DFT results

Calculations on a single Ir adatom on the fcc Ir (311) surface (ideal cut) with r2SCAN + transition-state theory with r2SCAN vibrations (remark: this method missed its lab check; uses lower magnetic states in which it wasn't relaxed) yield a log10 of the defect's own diffusion coefficient in cm²/s at 300 °C (along [0-11]) of -11.4, a log10 of the surface mass-transport diffusivity δD in cm³/s at 100 °C (along [0-11]) of -31.1, a log10 of the surface mass-transport diffusivity δD in cm³/s at 300 °C (along [0-11]) of -23.9 and a log10 of the surface mass-transport diffusivity δD in cm³/s at 400 °C (along [0-11]) of -21.9.
Calculations on the vacancy–vacancy complex (v_O–v_In) in bixbyite In2O3 (charge 0, spin 1/2, on the In site with 6 O at a mean 2.19 Å, about C1 symmetry, nucleus: O with 4 In at 2.18 to 2.24 Å, 2.66 Å from the atom with the most spin) with DD-PBE0 on HSE06 geometries (remark: this charge is never the stable one) yield an isotropic ¹⁷O hyperfine coupling a of -11.7 MHz, an axial ¹⁷O hyperfine coupling b (A∥ = a + 2b) of -11.2 MHz, a quadrupole coupling eQVzz/h of ¹⁷O of -0.96 MHz and a net spin on the atom (in its Voronoi cell) of 0.060 electrons.
Calculations on Pca2₁ ZrO2 with 3.12% Zn on cation sites, compensated by vacancies on 1.56% of O sites ((001) film at 0% biaxial strain, one quasi-random Zr31ZnO63 cell) with r2SCAN+rVV10 yield a volume per cation site of 33.91 Å³, a mean polar displacement of the anions from their fluorite sites of 0.272 Å and a mean in-plane stress (positive if tensile) of 0.0 GPa.
With r2SCAN+rVV10//rev-vdW-DF2, we obtain for the reaction Ru(PhEt)* → Ru(cyclo[C(CH2CH2)CHCHCHCHCH])* + H* on Ru(10-15) (PhEt: ethylbenzene) (remark: the same calculation in rev-vdW-DF2 missed its lab check) an activation barrier from the adsorbed reactant of 0.46 eV.
With r2SCAN+rVV10, we obtain for a 180° wall with an (010) wall plane in the polar o-phase (Pca2_1) of ZrO2 (with the tetragonal pattern kept and the polar layers in register) (remark: not checked against measurements) a wall energy of 330 mJ/m², a barrier for the whole wall to move one step (with oxygen crossing the cation plane) of 504.1 mJ/m², a change in polarization across the wall (with oxygen crossing the cation plane) of 132.8 μC/cm² and an expansion across the wall of 9 pm.
With HSE06 on r2SCAN geometries, we obtain for heavily selenium-doped GaAs (F-43m, 1.4×10²¹ dopant atoms/cm³ on 6.25% of the arsenic sites) (periodic array of neutral dopants, at the undoped r2SCAN lattice, no spin-orbit coupling) (remark: this method missed its lab check) a computed change in the band gap on doping (between the host-like band edges) of -0.062 eV.
Calculations on an O atom (bonded to 1 In and 2 Ga; to 1 In, 2 Ga and 1 Zn without the defect; 2.27 Å from the defect) at interstitial H (charge +1; as a hydroxyl; nearest metals Zn at 2.4 Å, In at 2.7 Å, Ga at 2.8 Å, In at 2.8 Å and Zn at 3.0 Å) in a-In–Ga–Zn–O with cation ratio In:Ga:Zn = 5:1:3 with DFT (r2SCAN) (remark: such values missed their lab check; a learned potential made the glass) yield a quadrupole coupling C_Q of ¹⁷O of 4.90 MHz and a field-gradient asymmetry η of 0.45.
With transition-state theory on r2SCAN+rVV10, we obtain for the reaction N-H* + Ru(C6H6)(chd) → N-Ru(C6H6)(chd·H)* (Ru(C6H6)(chd) = (benzene)(1,3-cyclohexadiene)ruthenium) at a full inhibitor layer of acetic acid (bound by AcOH + NH2* → C2H3O2* + NH3; 4.3 per nm²), less one molecule per cell, on a-Si3N4 slab terminated by NH2 (4.3 nm⁻²) and NH (4.3 nm⁻²) (1.16 nm² cell, gas at 10 Pa) (remark: not checked against measurements; a spectator ligand has slipped on or left its metal; its edge-sharing tetrahedra may be unusually reactive; one patch of a glass that a learned potential made; the slab has a lower form; with estimated vibrations) a Arrhenius activation energy of the reaction from the adsorbed state (250 °C) of 1.96 eV, a log10 of the prefactor of the reaction from the adsorbed state in s⁻¹ (250 °C) of 13.3, a log10 of the rate constant of the reaction from the adsorbed state in s⁻¹ (250 °C) of -5.7, a log10 of the reverse rate constant in s⁻¹ (250 °C) of 6.7 and a log10 of the forward rate per site in s⁻¹, ignoring the reverse reaction (250 °C) of -12.1.
Calculations on SiI3OC(CH3)(CHC(CH3)(O)) adsorbed on Si-terminated MnP-type RhSi(011) (axes b < a < c) with rev-vdW-DF2 (remark: a lower, chelated state may have been missed) yield a zero-point energy change on adsorption of -0.01 eV, a net Bader charge on the adsorbate of -1.27 e, a work function change on adsorption (one adsorbate per 1.58 nm²) of -0.35 eV and a highest harmonic wavenumber of the adsorbate of 3081 cm-1.
With DD-RSH-CAM, we obtain for Na on Mo's site in 3R-MoS2 (R3m) (remark: a charge may not be stable) a transition level above valence band (-2/-3) of 1.26 eV and a transition level below conduction band (-2/-3) of 0.12 eV.
With DFT (PBEsol), we obtain for CaAuIn2 (Cmcm) (r2SCAN structure, axes a < c < b) a ballistic conductance per area (across the (111) plane) of 0.406 ×10¹⁵ S/m².
Calculations on the gas-phase dissociative electron attachment e⁻ + Fe(CO)3(N2) → Fe(CO)3⁻ + N2 with ωB97M-V//ωB97X-D3(BJ) (remark: not checked against measurements; a ground state's spin is unsure) yield a thermochemical threshold energy at 0 K of -0.77 eV.
Calculations on the gas-phase reaction BMe2(NEt2) → BMe(NEt2) + Me with r2SCAN-D4//PBE0-D3(BJ) (remark: not checked against measurements) yield a bond dissociation enthalpy at 298 K of 393.1 kJ/mol.
Calculations on an O atom (bonded to 4 In at 2.10 to 2.28 Å) in a-In–Ga–Zn–O with cation ratio In:Ga:Zn = 2:1:2 (defect-free, quenched sample 2) with LAK on r2SCAN geometries (remark: such values missed their lab check; a learned potential made the glass) yield a quadrupole coupling C_Q of ¹⁷O of -0.80 MHz.
With r2SCAN+rVV10//rev-vdW-DF2, we obtain for H scission step SiH3OC(CH3)(CHC(CH3)(O))* → SiH2OC(CH3)(CHC(CH3)(O))* + H* on the (0001) facet of Co (remark: the same calculation in rev-vdW-DF2 missed its lab check; the path may rise further; it probably has a faster way to split; only an estimate, as no saddle converged; further bonds break past the saddle) an energy of the transition state relative to the gas-phase reactant of -0.91 eV.
Calculations on HF-induced splitting of Ga(OH)2(H2O)-PH2 (GaP model cluster) at its Ga–P bond under aqueous conditions (no further explicit waters, etchant at 1 mol/L, a path on which the metal first binds the new group) with PBE0-D3(BJ)/SMD//B3LYP-D4 (remark: this method missed its lab check; the metal has fewer neighbors than in many solids, so may react far more easily than its film; the metal may hold too few waters; ωB97M-V's barriers on metals are below measured ones) yield a Gibbs energy barrier at 25 °C (largest rise from the reactants or any minimum reached first) of 67.9 kJ/mol and a log10 of the Eyring rate per bond in s⁻¹ (25 °C, 1 mol/L of etchant) of 0.9.
Calculations on the gas-phase reaction BH2Et → BH + C2H6 with CCSD(T)//PBE0-D3(BJ) (remark: not checked against measurements) yield a reaction enthalpy at 298 K of 332.1 kJ/mol.
With ωB97M-V//ωB97X-D3(BJ), we obtain for the gas-phase dissociative electron attachment e⁻ + RuMe → Ru + CH3⁻ (remark: not checked against measurements; an atom's spin-orbit lowering may be too small) a thermochemical threshold energy at 0 K of 2.29 eV.
Calculations on a neutral Te atom interacting with a neutral Lu atom in vacuum (lowest electronic state found, head-on collision, by centre-of-mass energy) with scalar-relativistic Hartree-Fock (remark: not checked against measurements) yield a distance of closest approach (at 1 eV) of 2.138 Å, a distance of closest approach (at 3 eV) of 2.047 Å, a distance of closest approach (at 10 eV) of 1.851 Å, a distance of closest approach (at 30 eV) of 1.587 Å, a distance of closest approach (at 100 eV) of 1.263 Å and a distance of closest approach (at 300 eV) of 0.991 Å.
With r2SCAN with HSE06 band edges, we obtain for interstitial Si in HfZrO4 (P21) (an ordered alloy) (remark: a lower state may be missing; an unsure finite-size correction; the host's gap may be too narrow) a transition level above valence band (+4/+2) of 3.85 eV and a transition level below conduction band (+4/+2) of 1.86 eV.
With transition-state theory on ωB97M-V//r2SCAN+rVV10, we obtain for the reaction Mo(CO)6 → Mo(CO)5* + CO on Si0.5Ge0.5(100)-(2×1):H (1 H per dimer atom) (1.22 nm² cell, gas at 10 Pa) (remark: r2SCAN+rVV10 missed its lab check on sticking probabilities; one random arrangement of the alloy) a log10 of the net rate per site in s⁻¹, ignoring competing reactions (150 °C) of -9.8, a log10 of the net rate per site in s⁻¹, ignoring competing reactions (250 °C) of -7.7, a log10 of the net rate per site in s⁻¹, ignoring competing reactions (350 °C) of -6.3 and a log10 of the net rate per site in s⁻¹, ignoring competing reactions (450 °C) of -5.3.
Calculations on the uptake of one C2H5NO2 molecule by [Ti(C2H4NO2)(OH)3(H2O)](aq) to produce [Ti(C2H4NO2)2(OH)2](aq) with loss of 2 H2O (ligand, in any protonation state: glycinate) with PBE0-D3(BJ)/SMD//B3LYP-D4 with no outer waters (remark: not checked against measurements, and ωB97M-V/SMD's mean absolute error on binding constants is 8.1 log units) yield a log10 of the equilibrium constant at 25 °C of 4.1.
Calculations on a C atom (in C2F3O2; bonded to 2 O and C) of the adsorbed product of the step OH* + CF3COOH → O2CCF3* + H2O on hydroxylated α-Al2O3(0001) surface with 15.3 bridging OH groups per nm² (coverage 0.73 per nm²) with r2SCAN ΔSCF on r2SCAN+rVV10 geometries (remark: not checked against measurements; the product may have lower forms) yield an initial-state part of the C 1s shift (relative to C bonded to 2 O and C in gaseous CF3COOH) of -1.40 eV.
With r2SCAN+rVV10, we obtain for a shorted capacitor of polar (Pca21) Hf0.5Zr0.5O2 (001) between Cu(110) electrodes (8 cation planes thick, ordered alloy, fcc Cu strained to fit the film, abrupt single-domain model, polarization counted from cubic fluorite, at the interface that the polarization points toward) (remark: not checked against measurements; the film reconstructed here) a distance from the film's outermost cations to the electrode's first plane of 2.36 Å, a buckling of the electrode's first plane of 0.10 Å, a Bader charge of the nearer half of the electrode of -1.47 e/nm², a mean Bader charge of the film's outermost O of -1.27 e and a greatest height of the film's O beyond its outermost cations of 0.43 Å.
Calculations on NH3(a) → NH2(a) + H(a) on the (110) face of CsCl-prototype RuSi terminated by both Ru and Si with harmonic transition-state theory on optB88-vdW//rev-vdW-DF2 (remark: the same calculation in rev-vdW-DF2 missed its lab check on barriers) yield a log10 of the forward rate constant in s⁻¹ (200 °C) of -0.2, a log10 of the forward rate constant in s⁻¹ (300 °C) of 2.0, a log10 of the forward rate constant in s⁻¹ (400 °C) of 3.5, a log10 of the backward rate constant in s⁻¹ (300 °C, per site at unit coverages) of 5.4 and a log10 of the reaction probability per collision from the gas (300 °C) of -5.6.
With DFT (PBEsol), we obtain for Al replacing Ru at an asymmetric grain boundary of CsCl-type RuAl (Σ = 75, boundary planes (3 -4 0) and (2 -11 10), misorientation angle 52.2°) (lowest arrangement found, 3.0 antisite atoms per nm²) (remark: not checked against measurements) a segregation energy from a substitutional site in bulk RuAl (negative if bound) (mean per antisite atom) of -1.11 eV.
Calculations on V_O with added F near the a-HfO2/a-In2O3 interface (0.0 Å into the amorphous HfO2 from interface 1) with hybrid DFT (HSE06) (remark: one site in one model) yield a net spin moment (charge state +1) of 0.00 μB, a length of the F atom's shortest bond, to Hf (charge state +1) of 2.219 Å and an intrinsic atomic orbital (IAO) charge of the F atom (charge state +1) of -0.50 e.
With B2GP-PLYP-D3(BJ)//ωB97X-D3(BJ), we obtain for the reaction Si2Br6(g) + e⁻ → SiBr3SiBr2(g) + Br⁻(g) (parent molecule: hexabromodisilane) (remark: not checked against measurements) a thermochemical threshold energy at 0 K of 0.51 eV.
Calculations on gaseous Ga(SiMe3)Cl2⁺ (doublet, cation of: dichloro(trimethylsilyl)gallium) with ωB97X-D3(BJ) yield a Ga-Si distance of 2.656 Å, a Ga-Cl distance (center to ligand) of 2.084 Å, a Cl-Ga-Cl angle of 137 degrees, a smallest Cl-Ga-Si angle of 111 degrees and a largest Cl-Ga-Si angle of 112 degrees.
Calculations on the reaction O-H* + HfCpCl3 → O-Hf(C5H5)Cl2* + HCl (HfCpCl3 = trichloro(cyclopentadienyl)hafnium) at a full inhibitor layer of bis(dimethylamino)dimethylsilane (bound by SiMe2(NMe2)2 + H* → SiC4H12N* + C2H7N; 1.7 per nm²) on a-HfO2 (6.7 OH/nm²) (1.19 nm² cell, gas at 10 Pa) with transition-state theory on HSE06-D3(BJ)//r2SCAN+rVV10 (remark: not checked against measurements; from a constrained structure, not a true saddle; one patch of a glass that a learned potential made; with estimated vibrations) yield a log10 of the net rate per site in s⁻¹, ignoring competing reactions (150 °C) of -7.1, a log10 of the net rate per site in s⁻¹, ignoring competing reactions (250 °C) of -5.6 and a log10 of the net rate per site in s⁻¹, ignoring competing reactions (350 °C) of -4.6.
With DFT (r2SCAN), we obtain for an O vacancy in a stack of amorphous SiO2 between Mo(110) electrodes with 1.8 more O per nm² (5.6 Å from the electrode's outer plane at interface 1, in the amorphous SiO2, at a site bonded to 2 Si, 8.9×10¹³ per cm²) (remark: one site in one model; includes a wider rearrangement of the stack; not checked against measurements) a formation energy at the electrode's Fermi level (against O2 molecules) of 5.71 eV, a scavenging energy to move this site's O into the electrode (negative if favourable) (between the electrode's inner atoms) of 4.74 eV and an energy to move this site's O to the nearer interface (negative if favourable) of 1.58 eV.
With r2SCAN ΔSCF on r2SCAN+rVV10 geometries, we obtain for an O atom (in CO; bonded to C) of reacted CO2 (split into O (on Al and Ni) and CO (on Ni)) on bare NiAl(110) (coverage 1.08 per nm²) (remark: not checked against measurements; other products may be lower) a core-level O 1s binding-energy shift (relative to O bonded to C in gaseous CO2, after adding the adsorbate-free surface's work function) of -4.17 eV, an initial-state part of the O 1s shift (relative to O bonded to C in gaseous CO2, after adding the adsorbate-free surface's work function) of 0.22 eV and a final-state (screening) part of the O 1s shift (relative to O bonded to C in gaseous CO2, after adding the adsorbate-free surface's work function) of -4.39 eV.